{"formula": "La5CS4", "sg": "I4/m", "case": "(110)-oriented surface, 6.4-Å-thick slab", "xc": "optB88-vdW", "vacuum work function [eV]": 2.74}
{"formula": "Co2Pt2Cu3", "sg": "C2/m", "case": "(100) surface, 10.2 Å film", "xc": "DFT (PBEsol)", "vacuum work function [eV]": 5.28}
{"formula": "MnPt2Sn4", "sg": "R-3m", "case": "(0001)-oriented surface, 9.1-Å-thick slab", "xc": "DFT (PBEsol)", "vacuum work function [eV]": 3.96}
{"formula": "MgLaPd2Al", "sg": "P4/nmm", "case": "(100)-oriented surface, 12.8-Å-thick slab", "xc": "DFT (r2SCAN)", "vacuum work function [eV]": 3.49}